Calculated properties

Compound	System	Functional	Remark	Result
amorphous TiSi2O6	one triplet O2 molecule, at one cell's bottleneck, in a ring of 3 Ti, 4 Si and 7 O atoms, centred 2.33 Å from the nearest atom of the undisturbed glass, closest contact O to O 2.46 Å	rev-vdW-DF2 on r2SCAN+rVV10 geometries	not checked against measurements; a learned potential made the glass; the search can miss sites where the gas takes an electron or reacts	permeation barrier (highest point on the lowest-barrier path through the glass, relative to the free gas) 0.96 eV; migration barrier from the lowest-energy site to the highest saddle point on the most favorable path through the glass 1.07 eV
amorphous-phase Y2Si2O7	one Kr atom, at one cell's bottleneck, in a ring of 4 Y, 1 Si and 5 O atoms, centred 1.51 Å from the nearest atom of the undisturbed glass, closest contact Kr to O 2.53 Å	r2SCAN on r2SCAN+rVV10 geometries	not checked against measurements; a learned potential made the glass; bonds of the glass change; counted from a lower form of the glass; a lower path may be missing	permeation barrier (highest point on the lowest-barrier path through the glass, relative to the free gas) 5.00 eV; migration barrier from the lowest-energy site to the highest saddle point on the most favorable path through the glass 3.54 eV
amorphous-phase Y2O3	one Ar atom, single-cell bottleneck, center-to-nearest-atom distance 1.71 Å in the pristine glass, closest approach 2.61 Å between Ar and O	r2SCAN on r2SCAN+rVV10 geometries	not checked against measurements; a learned potential made the glass; bonds of the glass change; a lower path may be missing	permeation barrier (highest point on the lowest-barrier path through the glass, relative to the free gas) 4.40 eV; migration barrier from the lowest-energy site to the highest saddle point on the most favorable path through the glass 2.82 eV
amorphous-phase Nb2O5	one triplet O2 molecule, at one cell's bottleneck, in a ring of 8 Nb and 8 O atoms, centred 1.94 Å from the nearest atom of the undisturbed glass, closest contact O to O 2.37 Å	r2SCAN on r2SCAN+rVV10 geometries	not checked against measurements; a learned potential made the glass; bonds of the glass change; the search can miss sites where the gas takes an electron or reacts; a lower path may be missing	permeation barrier (highest point on the lowest-barrier path through the glass, relative to the free gas) 2.17 eV
amorphous TiO2	one triplet O2 molecule, at one cell's bottleneck, centred 1.75 Å from the nearest atom of the undisturbed glass, closest contact O to O 2.00 Å	r2SCAN on r2SCAN+rVV10 geometries	not checked against measurements; a learned potential made the glass; bonds of the glass change; the search can miss sites where the gas takes an electron or reacts; what the saddle joins is unconfirmed; the gas is partly an ion, which semilocal DFT favours; some of the gas's spin passes to the glass; a lower path may be missing; the top is approximate, as no saddle converged	permeation barrier (highest point on the lowest-barrier path through the glass, relative to the free gas) 3.83 eV; migration barrier from the lowest-energy site to the highest saddle point on the most favorable path through the glass 2.58 eV
boron-doped amorphous silica (4 B per 15 Si, Si30B8O72 supercell)	one H2O molecule	PBE0-D3(BJ) on r2SCAN+rVV10 geometries	not checked against measurements; the glass is a bond-switching model; in some cells what the saddle joins is unconfirmed, or the barrier is only a lower bound for its path, or a lower path may be missing	5-cell median of the bottleneck energy on the easiest permeation path through the glass, relative to the permeant in vacuum 0.25 eV; median Ea for diffusion (highest transition state on the easiest route through the glass vs. the most stable site, n = 5 cells) 0.97 eV
amorphous Si44O66 (SiOₓ, x = 1.5)	one He atom	r2SCAN+rVV10	not checked against measurements; the glass is a bond-switching model	5-cell median of the bottleneck energy on the easiest permeation path through the glass, relative to the permeant in vacuum 0.17 eV; median ZPE-corrected permeation barrier over 5 cells, from the free gas to the highest point of the easiest path through the amorphous network 0.21 eV; median Ea for diffusion (highest transition state on the easiest route through the glass vs. the most stable site, n = 5 cells) 0.22 eV; diffusion activation barrier ED with zero-point vibrational energy (deepest well to the highest point on the easiest path through the amorphous matrix, median for 5 cells) 0.24 eV
amorphous-phase As2Se3	one H2 molecule, single-cell bottleneck, center-to-nearest-atom distance 1.98 Å in the pristine glass, closest approach 2.56 Å between H and Se	PBE0-D3(BJ) on r2SCAN+rVV10 geometries	not checked against measurements; a learned potential made the glass	permeation barrier (highest point on the lowest-barrier path through the glass, relative to the free gas) 0.39 eV; migration barrier from the lowest-energy site to the highest saddle point on the most favorable path through the glass 0.53 eV
amorphous-phase GeSe2	one H2O molecule, single-cell bottleneck, center-to-nearest-atom distance 2.05 Å in the pristine glass, closest approach 2.26 Å between H and Se	r2SCAN+rVV10	not checked against measurements; a learned potential made the glass; a lower path may be missing	permeation barrier (highest point on the lowest-barrier path through the glass, relative to the free gas) 0.23 eV; migration barrier from the lowest-energy site to the highest saddle point on the most favorable path through the glass 0.79 eV; ZPE correction to the activation energy of permeation 0.06 eV
amorphous-phase InGaZnO4	one Ar atom, at one cell's bottleneck, in a ring of 3 Ga, 1 In, 1 Zn and 5 O atoms, centred 1.09 Å from the nearest atom of the undisturbed glass, closest contact Ar to O 2.53 Å	r2SCAN+rVV10	not checked against measurements; a learned potential made the glass; bonds of the glass change; a lower path may be missing; the top is approximate, as no saddle converged	permeation barrier (highest point on the lowest-barrier path through the glass, relative to the free gas) 4.00 eV; migration barrier from the lowest-energy site to the highest saddle point on the most favorable path through the glass 2.71 eV; ZPE correction to the activation energy of permeation 0.03 eV
SiO2 (amorphous, Si:OH = 6:1, model formula Si36O75H6)	one NO molecule, at one cell's bottleneck, in a ring of 6 Si and 6 O atoms, centred 1.96 Å from the nearest atom of the undisturbed glass, closest contact N to O 2.40 Å	rev-vdW-DF2 on r2SCAN+rVV10 geometries	not checked against measurements; the glass is a bond-switching model; the search can miss sites where the gas takes an electron or reacts	permeation barrier (highest point on the lowest-barrier path through the glass, relative to the free gas) 1.09 eV; migration barrier from the lowest-energy site to the highest saddle point on the most favorable path through the glass 1.40 eV
amorphous-phase GeSe	one He atom, single-cell bottleneck, center-to-nearest-atom distance 1.94 Å in the pristine glass, closest approach 2.47 Å between He and Ge	rev-vdW-DF2 on r2SCAN+rVV10 geometries	not checked against measurements; a learned potential made the glass	permeation barrier (highest point on the lowest-barrier path through the glass, relative to the free gas) 0.68 eV; migration barrier from the lowest-energy site to the highest saddle point on the most favorable path through the glass 0.45 eV
amorphous-phase SnO2	one triplet O2 molecule, at one cell's bottleneck, in a ring of 5 Sn and 5 O atoms, centred 1.66 Å from the nearest atom of the undisturbed glass, closest contact O to O 2.20 Å	rev-vdW-DF2 on r2SCAN+rVV10 geometries	not checked against measurements; a learned potential made the glass; bonds of the glass change; the search can miss sites where the gas takes an electron or reacts; one of the path's saddles is unconfirmed, so the barrier may be too low	permeation barrier (highest point on the lowest-barrier path through the glass, relative to the free gas) 3.74 eV; migration barrier from the lowest-energy site to the highest saddle point on the most favorable path through the glass 3.73 eV
hydrogenated a-Si containing 10 atomic percent hydrogen (represented by H12Si108)	one Kr atom, at one cell's bottleneck, in a ring of 16 Si atoms, centred 1.36 Å from the nearest atom of the undisturbed glass, closest contact Kr to H 2.31 Å	PBE0-D3(BJ) on r2SCAN+rVV10 geometries	not checked against measurements; a learned potential made the glass	permeation barrier (highest point on the lowest-barrier path through the glass, relative to the free gas) 2.23 eV; migration barrier from the lowest-energy site to the highest saddle point on the most favorable path through the glass 2.03 eV
amorphous-phase GeS2	one CO molecule, single-cell bottleneck, center-to-nearest-atom distance 2.21 Å in the pristine glass, closest approach 2.79 Å between C and S	PBE0-D3(BJ) on r2SCAN+rVV10 geometries	not checked against measurements; a learned potential made the glass	permeation barrier (highest point on the lowest-barrier path through the glass, relative to the free gas) 0.51 eV; migration barrier from the lowest-energy site to the highest saddle point on the most favorable path through the glass 0.77 eV
amorphous-phase MgSiO3	one H2O molecule, at one cell's bottleneck, in a ring of 1 Mg, 5 Si and 6 O atoms, centred 1.23 Å from the nearest atom of the undisturbed glass, closest contact H to O 1.51 Å	r2SCAN on r2SCAN+rVV10 geometries	not checked against measurements; a learned potential made the glass; bonds of the glass change; for the intact gas, which may also react with the glass; one of the path's saddles is unconfirmed, so the barrier may be too low; a lower path may be missing	permeation barrier (highest point on the lowest-barrier path through the glass, relative to the free gas) 1.21 eV; migration barrier from the lowest-energy site to the highest saddle point on the most favorable path through the glass 2.58 eV